Calculated properties

Q: What does HISS+SOC give for zinc indium aluminum telluride (ZnInAlTe4) (I-4, tetragonal)?
A: The second-order elastic constant C13 is 25.30 GPa, the second-order elastic constant C33 is 50.05 GPa, the second-order elastic constant C44 is 27.67 GPa, the Poisson's ratio (Voigt–Reuss–Hill average) is 0.245, the polycrystalline longitudinal elastic wave velocity vl is 3.335 km s⁻¹ and the polycrystalline shear wave velocity is 1.937 km s⁻¹.

Q: What does GGA-PBEsol give for lanthanum lutetium oxide (La4Lu2O9) (P-3m1, trigonal)?
A: The second-order elastic constant C13 is 93.14 GPa, the second-order elastic constant C33 is 149.9 GPa, the second-order elastic constant C44 is 69.31 GPa, the Poisson's ratio (Voigt–Reuss–Hill average) is 0.385, the polycrystalline longitudinal elastic wave velocity vl is 4.757 km s⁻¹ and the polycrystalline shear wave velocity is 2.054 km s⁻¹.

Q: What does GGA-PBEsol give for ordered Cd0.8Zn0.2S (I-4m2, tetragonal)?
A: The second-order elastic constant C13 is 57.10 GPa, the second-order elastic constant C33 is 81.68 GPa, the second-order elastic constant C44 is 28.44 GPa, the Poisson's ratio (Voigt–Reuss–Hill average) is 0.360, the polycrystalline longitudinal elastic wave velocity vl is 4.365 km s⁻¹ and the polycrystalline shear wave velocity is 2.042 km s⁻¹.

Q: What does LDA give for Al2SiSe (I-42d)?
A: The second-order elastic constant C13 is 49.96 GPa, the second-order elastic constant C33 is 98.97 GPa, the second-order elastic constant C44 is 41.44 GPa, the Poisson's ratio (Voigt–Reuss–Hill average) is 0.288, the polycrystalline longitudinal elastic wave velocity vl is 6.105 km s⁻¹ and the polycrystalline shear wave velocity is 3.333 km s⁻¹.